Within PET-OMat-S (machine-learned potential), Cd<sub>5</sub>S<sub>2</sub>SeTe<sub>2</sub> (space group R3m) is found to have a shear modulus (VRH average) of 14.96 GPa, a Young's modulus (Voigt–Reuss–Hill average) of 40.13 GPa, an elastic constant C<sub>11</sub> of 62.03 GPa, an elastic constant C<sub>12</sub> of 33.19 GPa, an elastic constant C<sub>13</sub> of 29.01 GPa and an elastic constant C<sub>33</sub> of 71.89 GPa.
GeAs<sub>2</sub>STe<sub>3</sub> (space group R3m) (on the lattice of GeSb2STe3) was studied in LDA, where its electronic density of states near the Fermi level (within about 0.2 eV) equals 0.069 states/eV per atom.
cubic perovskite SrWO<sub>3</sub> was studied in BEEF-vdW, where its electronic density of states near the Fermi level (within about 0.4 eV) equals 0.370 states/eV per atom.
Zr<sub>3</sub>S<sub>5</sub>Se (space group Cm) was studied in LDA, where its computed band gap equals 0.58 eV.